Computed values

Calculations on an N atom (bonded to 3 Si at 1.69 to 2.14 Å; 2.7 Å from the defect's centre; 3.4 Å into the amorphous Si3N4 from the interface at the Ga face (0001) of GaN) at an N vacancy (charge -1; 3.7 Å into the amorphous Si3N4 from the interface at the Ga face (0001) of GaN) in a stack of Si3N4/GaN (polar faces) with PBEsol ΔSCF on HSE06 geometries (remark: atoms' shifts narrowly missed their lab check; one small model of the interface; includes a wider rearrangement of the stack; atoms move off their sites; not converged with the cell's size) yield a defect-induced shift in the N 1s binding energy of the same atom of -1.41 eV and a N 1s core-level shift in the initial-state approximation, with respect to the same atom in the absence of the defect of -0.84 eV.
Calculations on an ordered monolayer of the silanetriol C4H12O3Si (O-H* + R-Si(OH)3 → O-Si(OH)2R* + H2O, R = butyl) on hydroxylated α-quartz SiO2(0001) (9.7 geminal silanols/nm²) (Γ = 4.87 molecules nm⁻², 1/cell) with rev-vdW-DF2 (remark: the silanes aren't cross-linked; includes a rearrangement of the surface) yield a number of gauche defects in the tails of 0 per cell, an avg. no. of bonds to substrate of 1 per molecule and an adsorbate–surface Si–O bond length of 1.64 angstrom.
With r2SCAN meta-GGA, we obtain for C replacing O (CO) in β-gallium(III) oxide (3-fold Ga-coordinated O site, mean distance 1.87 Å, total magnetic moment 0 μB for q = 0 and 1 μB for q = -1) (remark: other motions may carry the capture; one vibration describes it poorly; the host also self-traps holes; from an extrapolated curve; such barriers missed their lab check, and real ones can be far lower) a ΔEb for h⁺ capture (Marcus), initial charge state -1 of 0.07 eV.
Calculations on an m-ZrO2 (010) slab in vacuum (P21/c, 6 cation layers) (adsorbate-free (2 × 1) surface unit cell) with r²SCAN+rVV10 (remark: not checked against measurements; the k-mesh can miss a band edge) yield an E_vac − E_VBM averaged over both surfaces of 8.17 eV, a mean electron affinity of the two faces of 4.15 eV and a theoretical bandgap energy (counting any surface states) of 4.01 eV.
With optB88-vdW//rev-vdW-DF2, we obtain for CH2CHCCH* → CH2CHCC* + H* on Cu(111) (remark: the same calculation in rev-vdW-DF2 missed its lab check) an activation barrier relative to the adsorbed reactant of 1.50 eV and a saddle-point energy with respect to the gaseous reactant of 0.17 eV.
With LAK on r²SCAN geometries, we obtain for an In atom (bonded to 6 O at 2.12 to 2.41 Å) in amorphous InGaZnO4 of low density (4.75 g/cm³) (defect-free, quenched sample 5) (remark: such values missed their lab check, which had only other elements; a learned potential made the glass) a QCC C_Q for In-115 of 134 MHz.
Calculations on surface-bound SiF on the (211) facet of rhodium (A = 1.07 nm²) with RPBE//rev-vdW-DF2 yield a mean formation energy per adsorbate at 0.9 per nm², referenced to HF(g), SiH4(g) and H2(g) of -3.28 eV, a mean formation energy per adsorbate at 3.7 per nm², referenced to HF(g), SiH4(g) and H2(g) of -3.11 eV, a mean formation energy per adsorbate at 5.6 per nm², referenced to HF(g), SiH4(g) and H2(g) of -2.87 eV, a mean formation energy per adsorbate at 7.5 per nm², referenced to HF(g), SiH4(g) and H2(g) of -2.76 eV, a mean formation energy per adsorbate at 9.4 per nm², referenced to HF(g), SiH4(g) and H2(g) of -2.60 eV and a mean formation energy per adsorbate at 11.2 per nm², referenced to HF(g), SiH4(g) and H2(g) of -2.42 eV.
With TASK, we obtain for an O vacancy near the interface of nitrided SiO2 on the polar faces of 4H-SiC (1.5 Å into the amorphous SiO2 from interface 2, the C face, (000-1), of 4H-SiC against nitrided SiO2, at a site bonded to 2 Si) (remark: one site in one model; a metastable level in HSE06; the same calculation in HSE06 missed its lab check) a (+2/+1) charge transition level above the VBM of 4H-SiC of 0.41 eV and a (+1/0) charge transition level above the VBM of 4H-SiC of 0.32 eV.
With PBE0-D3(BJ) on r²SCAN+rVV10 geometries, we obtain for the reaction Se-Se + HF → Se-F + H-Se of one molecule with one Se-Se bond in non-crystalline GeSe2 (at the bond with the most stable TS found) (remark: barely checked against measurements; a learned potential made the glass; probably about 0.2 eV too low, to judge by coupled cluster on molecules) a transition-state energy above the molecule's lowest state beside the bond of 1.60 eV.
Calculations on the gas-phase ligand exchange RhCl(CO)2 + SiH2Cl2 → RhH(CO)2 + SiHCl3 with ωB97X-D3(BJ) yield a reacting Rh-Cl bond length in reactant 1 of 2.24 angstrom, a first-reactant Mayer bond order for the Rh–Cl bond that undergoes reaction of 0.84, a Hirshfeld charge of Rh in the first reactant of 0.27 e, a Si–H bond length (reacting bond, second reactant) of 1.47 angstrom, a Mayer's bond order for the reacting silicon-hydrogen bond in the second-listed reactant of 0.94 and a q_Hirshfeld(Si) in reactant 2 of 0.35 e.
With ωB97M-V/SMD//B3LYP-D4, we obtain for the aqueous cleavage of the Si-O bond of C8H24O4Si4 (SMILES C[Si]1(C)O[Si](C)(C)O[Si:1](C)(C)[O:2][Si](C)(C)O1, between its mapped atoms) by acid hydrolysis with H3O⁺ (1 M etchant, 3 more waters treated explicitly, associative channel) (remark: this method missed its lab check; probably too high, as the hydronium must stay beside the bond) a gas-phase electronic contribution to the activation free energy at 25 °C of -43.7 kJ/mol, a continuum solvation contribution to ΔG‡ at 25 °C of 60.6 kJ/mol, a ZPE correction to the activation free energy at 25 °C of 15.6 kJ/mol, a thermal enthalpy correction to ΔG‡ (excluding ZPE) at 25 °C of -4.5 kJ/mol and a −TΔS contribution to ΔG‡ at 25 °C of 67.5 kJ/mol.
Calculations on Li diffusion by exchange with a vacancy in titanium disilicide in Fddd, orthorhombic (at a Si lattice site with a paired Si vacancy, cell axes ordered a < b < c, rich limits bounded by the pure elements or by spontaneously forming vacancies, no competing compounds included) with optB86b-vdW on r²SCAN geometries (remark: the same calculation in r2SCAN missed its lab check; diffusion in real samples may be far faster) yield a diffusion activation energy at the equilibrium vacancy concentration under Ti-rich conditions of 2.28 eV and a diffusion activation energy at the equilibrium vacancy concentration under Si-rich conditions of 3.10 eV.
With PBEsol ΔSCF on r²SCAN+rVV10 geometries, we obtain for a C atom (bonded to 2 H, C and Al, and to Al of the surface) of intact adsorbed AlEt3 on clean (110) surface of NiAl (adsorbed at a surface density of 1.08 × 10¹⁴ per cm²) (remark: its lab check passed, but had no case like this) a C 1s core-level binding energy relative to EF (calibrated against one experimental peak) of 283.67 eV.
With ωB97M-V//r²SCAN+rVV10, we obtain for the reaction Ru(tmm)(CO)3 → Ru(tmm)(CO)2* + CO (Ru(tmm)(CO)3 = tricarbonyl(trimethylenemethane)ruthenium) at a full inhibitor layer of CF3COOH (bound by CF3COOH + NH2* → C2O2F3* + NH3; 3.4 per nm²), less one molecule per cell, on a-Si3N4 with an areal density of 4.3 per nm² for NH2 and 4.3 per nm² for NH (supercell area of 1.16 nm²) (remark: not checked against measurements; its edge-sharing tetrahedra may be unusually reactive; one patch of a glass that a learned potential made; the slab has a lower form) a ΔEr for forming the adsorbed products from the non-interacting reactants of 0.26 eV and a net reaction energy with reactants and products at infinite separation of 0.41 eV.
Calculations on ZrO2:Bi (Pca2₁, 18.8% cation-site substitution, 4.69% of O sites vacant for charge balance) (0 GPa, Zr26Bi6O61 quasirandom supercell, single configuration) with DFT (PBEsol) (remark: not checked against measurements; a more distorted form of the stress-free polar phase is lower) yield a one third of the trace of the optical dielectric tensor of 5.80.
Calculations on Tc on Ga's site in zinc-blende GaP in F-43m (net spin 0 μB at charge 0 and 1 μB at charge -1) with r2SCAN meta-GGA (remark: this method missed its lab check) yield a (0/-1) acceptor level above the valence band of 1.45 eV and a (0/-1) acceptor level below the conduction band of 0.40 eV.